Computed values

monoclinic Hf2P3I3 (space group Pm), -2% biaxial strain in the (001) plane / rev-vdW-DF2 / calculated lowest direct bandgap: 0.508 eV
rhombohedral CrTiCN (space group R3m) / r2SCAN+rVV10 (remark: not the ground state) / electronic density of states near the Fermi level (within about 0.2 eV): 0.355 states/eV per atom / Fermi-surface average of vF: 3.790 10⁵ m/s / spin polarization around the Fermi energy: 48.98 % / largest single-site spin moment (m_max): 2.537 Bohr magnetons
rhombohedral NbFe3Li2O8 (space group R-3m) / WC (remark: not the ground state) / magnetic moment per atom: 1.0 Bohr magnetons per atom
orthorhombic Nb2Pd3S8 (space group Pbam), -0.75% biaxial strain in the (001) plane / r2SCANh / calculated bandgap: 1.4 eV
tetragonal MgGaCH (space group P4/mmm) / rSCAN / electronic density of states near the Fermi level (within about 0.2 eV): 0.112 states/eV per atom
cubic AlB3P4 (space group P-43m), +4.5% uniaxial strain along [111], other dimensions held / LDA / hole conductivity effective mass (directional harmonic mean): 0.309 m_e / longitudinal stress in uniaxial tension (+) or compression (−): 12.27 GPa
trigonal Ti2WTaN4 (space group P3m1), +0.8% uniaxial strain along [0001] / PBEsol / mean lateral strain ε_lat: -0.204 %
ZnIn (space group Pmma), on the lattice of MgZn / BLYP / lowest optical phonon frequency at Γ (imaginary shown as negative): 52.07 1/cm
monoclinic HgCd2MgTe4 (space group Cm), +2.4% uniaxial strain along [001], other dimensions held / MACE-MPA-0 (machine-learned potential) / E_strain: 3.516 meV atom⁻¹ / longitudinal stress in uniaxial tension (+) or compression (−): 1.288 GPa
tetragonal yttrium monoaluminate (space group I4/mcm) / MACE-MPA-0 (machine-learned potential) / lowest optical phonon frequency at Γ (imaginary shown as negative): -179.7 1/cm
Ir5B4 (space group P63/mmc) / PBEsol / electronic density of states near the Fermi level (within about 0.4 eV): 0.396 states/eV per atom
rhombohedral AlInP2 (space group R3m), on the lattice of GaAlP2 / HSE06@PBE / calculated bandgap: 1.8 eV [experiment: Al0.5In0.5P (alloy, F-43m): smallest direct gap 2.61 eV (film, 6e+17 carriers per cm³, p-type cladding layer in laser structure, photoreflectance)]
tetragonal NaCr3N (space group P-4m2) / r2SCAN / volume: 14 Å^3/atom
rhombohedral InBPAs (space group R3m) / HSEsol+SOC / calculated bandgap: 0.6 eV
WMoTe4 (space group P21/m), +1.2% biaxial strain in the (001) plane / rVV10 / distance from tellurium to the furthest atom in its first coordination sphere: 2.906 Å / out-of-plane strain ε⊥ for the (001) orientation: -1.583 %
monoclinic Zn3Mg4O7 (space group Cm), +1.5% uniaxial strain along [001] / PBEsol / E_strain: 1.786 meV atom⁻¹ / longitudinal stress in uniaxial tension (+) or compression (−): 4.272 GPa